Calculated properties

compound	symmetry	functional	computed band gap [eV]
RbTl2Br3	P-3m1	DFT-HSE06	3.67
Pt$_2$ScGd	Pnma, No. 62	DFT-r2SCAN	0.00